[PBEsol ΔSCF on r2SCAN+rVV10 geometries] adsorbate-free Mo(110), surface Mo atom (bonded to 10 Mo, and to F of the adsorbate; level with the adsorbate-free surface's top heavy atom; one of 4 alike) beside intact adsorbed MoF6, adsorption density 0.89 nm⁻² (remark: its lab check passed, but had no case like this; at best metastable, as a reacted form is lower): Mo 3d5/2 binding energy (referenced to the Fermi level, calibrated to one measured line) = 227.81 eV, Mo 3d5/2 binding energy shift relative to the substrate peak = -0.08 eV